Simulation summary

Calculations on an N vacancy with added F near the interface of Si3N4 on the polar faces of GaN (1.5 Å into the amorphous Si3N4 from interface 1, the Ga face, (0001), of GaN against Si3N4) with HISS (remark: one site in one model; the defect moves or rebonds away from this site; not checked against measurements) yield a binding energy of F relative to a free F atom (positive if bound), charge state +1 before and after binding of 4.30 eV, a binding energy of F relative to a free F atom (positive if bound), charge state 0 before and after binding of 6.01 eV, a F binding energy Eb (free-atom reference, EF at the GaN VBM, positive = bound) of 6.87 eV, a binding energy with respect to free atomic fluorine for a mid-gap Fermi level in GaN (positive means favourable) of 4.96 eV and a F binding energy Eb (free-atom reference, positive if bound, EF at the GaN CBM) of 4.32 eV.
Calculations on an O vacancy with added F near the Al2O3/Al0.25Ga0.75N(0001) interface (1.1 Å from the N-face Al0.25Ga0.75N (000-1) interface (interface 2) into the amorphous Al2O3) with DFT (r2SCAN) (remark: one site in one model; a nearby site is lower; a lower state of another sort isn't counted; a lower structure may be missing; not checked against measurements) yield a F binding energy Eb (free-atom reference, EF at the Al0.25Ga0.75N VBM, positive = bound) of 6.03 eV.
With HISS, we obtain for V_O+F near the SiO2/4H-SiC polar-face interfaces (depth 5.0 Å in a-SiO2 from interface 1, on Si-face 4H-SiC (0001)) (remark: one site in one model; not checked against measurements) a binding energy of F relative to a free F atom (positive if bound), charge state +1 before and after binding of 7.75 eV, a binding energy of F relative to a free F atom (positive if bound), charge state 0 before and after binding of 4.81 eV, an Eb(F) (free-atom reference, EF = EV of 4H-SiC, positive if bound) of 6.72 eV, a binding energy with respect to free atomic fluorine for a mid-gap Fermi level in 4H-SiC (positive means favourable) of 5.66 eV and an energy gain on capture of a neutral F atom from vacuum (Fermi level at the 4H-SiC conduction-band minimum, positive if exothermic) of 4.81 eV.
With DFT (r2SCAN), we obtain for a regular Si-Si bond with added F near the interface of SiO2 on Si0.5Ge0.5(001) strained to Si (1.6 Å into the Si0.5Ge0.5 from interface 1) (remark: one site in one model; the passivant doesn't stay bonded at the defect; its depth differs with its charge; not checked against measurements) a binding energy of F relative to a free F atom (positive if bound), charge state 0 before and after binding of 3.76 eV.
Calculations on oxygen vacancy with incorporated fluorine near the interface between amorphous HfO2 and the amorphous SiO2 beneath it (5.5 angstroms inside the HfO2 (amorphous) from interface 1) with DFT (r2SCAN) (remark: one site in one model; not checked against measurements) yield a binding energy of F relative to a free F atom (positive if bound), charge state +1 before and after binding of 7.07 eV and an E_bind of F (isolated-atom reference, positive = stable against loss of the atom), EF at the amorphous HfO2 CBM of 6.24 eV.
Calculations on Sn_Ga-F complex near the a-Al2O3/a-InGaZnO4 interface (0.6 angstroms inside the InGaZnO4 (amorphous) from interface 1) with hybrid DFT (HSE06) (remark: one site in one model; the passivant doesn't stay bonded at the defect; its depth differs with its charge; not checked against measurements) yield an Eb(F) at EF = midgap of a-InGaZnO4 (vs. free F atom, Eb > 0 means bound) of 2.88 eV and an E_bind of F (isolated-atom reference, positive = stable against loss of the atom), EF at the amorphous InGaZnO4 CBM of 4.19 eV.
With hybrid DFT (HSE06), we obtain for an O dangling bond (backed by one Si) with added F near the interface of SiO2 on Si(001) (model 2) (3.8 Å into the amorphous SiO2 from interface 2) (remark: one site in one model; the site was built around H, so may be tight; a lower structure may be missing; a nearby site is lower; a lower state of another sort isn't counted; not checked against measurements) a binding energy of F relative to a free F atom (positive if bound), charge state 0 before and after binding of 1.79 eV.
Calculations on oxygen vacancy with incorporated fluorine near the interface between amorphous HfO2 and the amorphous Al2O3 beneath it (0.9 angstroms inside the Al2O3 (amorphous) from interface 1) with HISS (remark: one site in one model; a lower structure may be missing; not checked against measurements) yield a binding energy of F relative to a free F atom (positive if bound), Fermi level at the VBM of amorphous HfO2 of 3.01 eV and an Eb(F) at EF = midgap of a-HfO2 (vs. free F atom, Eb > 0 means bound) of 6.19 eV.
Calculations on an interfacial N dangling bond backed by two Si and one Ga, with F added, in Si3N4 on the polar faces of Al0.25Ga0.75N (1.1 Å into the a-Si3N4 layer from interface 1 with the (0001) metal face of Al0.25Ga0.75N) with HISS (remark: one site in one model; the site was built around H, so may be tight; a lower structure may be missing; the passivant doesn't stay bonded at the defect; the defect moves or rebonds away from this site; not checked against measurements) yield a binding energy of F relative to a free F atom (positive if bound), charge state -1 before and after binding of 1.19 eV, a binding energy with respect to free atomic fluorine for a mid-gap Fermi level in Al0.25Ga0.75N (positive means favourable) of 1.19 eV and a F binding energy Eb (free-atom reference, positive if bound, EF at the Al0.25Ga0.75N CBM) of 2.93 eV.
With DFT (r2SCAN), we obtain for Ge_3≡Ge• plus F near the Ge(001) interface with nitrided GeO2 (0.9 Å deep in Ge, measured from interface 2) (remark: one site in one model; the site was built around H, so may be tight; a lower structure may be missing; not checked against measurements) a binding energy of F relative to a free F atom (positive if bound), charge state 0 before and after binding of 4.51 eV, a fluorine binding energy referenced to the free atom for a Fermi level at the germanium valence band edge (positive when bound) of 4.37 eV, an energy gained on binding a free fluorine atom when the Fermi level lies at germanium mid-gap of 4.24 eV and a dissociation energy to release a free F atom with the Fermi level at the CBM of Ge (positive if bound) of 4.10 eV.